{"compound": "monoclinic Cs15SrTa8I48", "space_group": "C2", "method": "r²SCAN+rVV10", "volume per atom [Å3/atom]": 41.8}